| formula | symmetry | case | functional | remark | result |
|---|---|---|---|---|---|
| Si | Ia-3 | Pb substituting for Si, 1 in 64 | r2SCAN+rVV10 | - | calculated highest occupied to lowest unoccupied eigenvalue gap 0.000 eV |
| monoclinic CoCu3(010) slab | C2/m | 4.9 Å film | DFT-PBEsol | - | workfunction 4.52 eV |
| hexagonal Ca3BPO3 | P6_3/mmc | Ge_B, 1 in 6 | mBEEF | doubtful: it includes the strain energy of another functional's geometry | ΔE_sub 4.62 eV |
| Sr6Sb3O2 | - | (101) film, about 15 Å thick (on the ordered crystal's own axes) | HSEsol | - | calculated E_g 0.00 eV |
| monoclinic MgAl2Se2S2 | C2 | - | DFT (LDA) | - | average electron effective mass 0.28 m₀ |
| Hf4TiCN4 | I4/m | O substituting for N, 1 in 16 | DFT-HSE06 | - | N(E) within ~0.4 eV of E_F 0.265 states/eV per atom |
| monoclinic W5Mo7 | P2/m | Pb_Mo (site 4 of 4), 1 in 14 | DFT-HSE06 | - | N(E) within ~0.4 eV of E_F 0.396 states/eV per atom |
| orthorhombic IrNi3Si2 | Pmc2_1 | Fe_Ni (next to 8 Ni and 5 Si), 1 in 12 | DFT-HSE06 | - | ΔE_sub 0.49 eV |
| Ti4VN4 | I4/m | - | DFT-PBEsol | - | N(E) within ~0.4 eV of E_F 0.457 states/eV per atom |
| tetragonal Ta8Ni | I4/mmm | - | HSEsol | - | calculated E_g 0.00 eV |
| Y3Zr2N4 | P-3m1 | Nb substituting for Zr, 1 in 8 | DFT-HSE06 | - | N(E) within ~0.4 eV of E_F 0.285 states/eV per atom |
| tetragonal ScPt5Ge | P4/mmm | - | DFT-PBEsol | - | N(E) within ~0.4 eV of E_F 0.392 states/eV per atom |
| Y3CoTe | P21/m | - | HISS+SOC | - | calculated E_g 0.00 eV |
| tetragonal ordered Zr0.5Ti0.5O2(100) slab | P-42_1m | 4.7 Å film | EV93 | - | E_vac − E_CBM 3.44 eV |
| Ta4OsRu3 | C2 | - | PET-MAD-S 1.6 (machine-learned potential) | - | polycrystalline transverse sound velocity 2.439 km/s; Debye temperature derived from elastic moduli 322.7 K |
| orthorhombic YSc3Sb3Te | Amm2 | - | SG4 | - | N(E) within ~0.4 eV of E_F 0.351 states/eV per atom |